{"formula": "an extra Co atom in amorphous Ta2O5", "case": "charge 0, mean over cells", "xc": "r²SCAN", "remark": "not checked against measurements; a learned potential made the glass; charge or spin leaves the guest in some cells; an electronic state is unsure", "diffusion barrier for 10 Å of travel starting at the global-minimum site [eV]": 0.90}
{"formula": "silver interstitial in hydrogenated SiCN glass, 39 at.% hydrogen", "case": "charge 0, mean over cells", "xc": "r²SCAN+rVV10 on r²SCAN geometries", "remark": "not checked against measurements; the glass is a bond-switching model", "diffusion barrier for 10 Å of travel starting at the global-minimum site [eV]": 0.69}
{"formula": "Pd_i in amorphous Si3N4", "case": "charge 0, mean over cells", "xc": "PBEsol on r²SCAN geometries", "remark": "not checked against measurements; a learned potential made the glass; the guest binds to a flaw of the glass in some cells; the glass settles at the lowest site, which raises the barrier", "diffusion barrier for 10 Å of travel starting at the global-minimum site [eV]": 2.60}
{"formula": "Co_i in amorphous MgAl2O4", "case": "charge 0, mean over cells", "xc": "r²SCAN", "remark": "not checked against measurements; a learned potential made the glass; charge or spin leaves the guest in some cells", "diffusion barrier for 10 Å of travel starting at the global-minimum site [eV]": 2.22}
{"formula": "Mo_i in amorphous TiSi2O6", "case": "charge 0, mean over cells", "xc": "r²SCAN", "remark": "not checked against measurements; a learned potential made the glass; charge or spin leaves the guest in some cells; an electronic state is unsure", "diffusion barrier for 10 Å of travel starting at the global-minimum site [eV]": 2.74}
{"formula": "extra yttrium atom in organosilicate glass (SiCOH) with one methyl group per three Si", "case": "charge +1, mean over cells", "xc": "DD-PBE0 on r²SCAN geometries", "remark": "not checked against measurements; the glass is a bond-switching model; a lower path may be missing; a saddle is unconfirmed", "diffusion barrier for 10 Å of travel starting at the global-minimum site [eV]": 3.80}
{"formula": "an extra Hf atom in hydrogenated amorphous silicon nitride (SiN:H) with 20% H", "case": "charge 0, mean over cells", "xc": "r²SCAN", "remark": "not checked against measurements; the glass is a bond-switching model; a saddle is unconfirmed; a lower path may be missing; charge or spin leaves the guest in some cells; an electronic state is unsure; the glass settles at the lowest site, which raises the barrier", "diffusion barrier for 10 Å of travel starting at the global-minimum site [eV]": 6.43}
{"formula": "Ti_i in amorphous Ga2O3", "case": "charge +4, mean over cells", "xc": "HSE06 on r²SCAN geometries", "remark": "not checked against measurements; a learned potential made the glass; a lower path may be missing", "diffusion barrier for 10 Å of travel starting at the global-minimum site [eV]": 5.19}
{"formula": "Rh_i in amorphous Al2SiO5", "case": "charge +1, mean over cells", "xc": "r²SCAN", "remark": "not checked against measurements; a learned potential made the glass; an electronic state is unsure", "diffusion barrier for 10 Å of travel starting at the global-minimum site [eV]": 1.75}
{"formula": "K_i in amorphous TeO2", "case": "charge 0, mean over cells", "xc": "HSE06 on r²SCAN geometries", "remark": "not checked against measurements; a learned potential made the glass; charge or spin leaves the guest in some cells; a lower path may be missing", "diffusion barrier for 10 Å of travel starting at the global-minimum site [eV]": 1.90}
{"formula": "interstitial Ni atom in organosilicate glass (SiCOH) with 25% CH2 bridges", "case": "charge +1, mean over cells", "xc": "r²SCAN", "remark": "not checked against measurements; the glass is a bond-switching model", "diffusion barrier for 10 Å of travel starting at the global-minimum site [eV]": 0.93}
{"formula": "interstitial Ag in a-SiN:H with 20 at.% H", "case": "charge +1, mean over cells", "xc": "r²SCAN+rVV10 on r²SCAN geometries", "remark": "not checked against measurements; the glass is a bond-switching model; the guest binds to a flaw of the glass in some cells", "diffusion barrier for 10 Å of travel starting at the global-minimum site [eV]": 1.14}
{"formula": "Ag_i in amorphous HfSiO4", "case": "charge 0, mean over cells", "xc": "DD-PBE0 on r²SCAN geometries", "remark": "not checked against measurements; a learned potential made the glass; charge or spin leaves the guest in some cells", "diffusion barrier for 10 Å of travel starting at the global-minimum site [eV]": 1.23}
{"formula": "La_i in amorphous In2O3", "case": "charge +3, mean over cells", "xc": "r²SCAN", "remark": "not checked against measurements; a learned potential made the glass; a lower path may be missing", "diffusion barrier for 10 Å of travel starting at the global-minimum site [eV]": 3.97}
{"formula": "amorphous SiOCN with 11% H and one added Ag atom", "case": "charge +1, mean over cells", "xc": "DD-PBE0 on r²SCAN geometries", "remark": "not checked against measurements; the glass is a bond-switching model", "diffusion barrier for 10 Å of travel starting at the global-minimum site [eV]": 0.95}
{"formula": "an extra Ni atom in organosilicate glass (SiCOH) with one methyl group to three Si", "case": "charge +1, mean over cells", "xc": "DD-PBE0 on r²SCAN geometries", "remark": "not checked against measurements; the glass is a bond-switching model; a saddle is unconfirmed; a lower path may be missing", "diffusion barrier for 10 Å of travel starting at the global-minimum site [eV]": 0.77}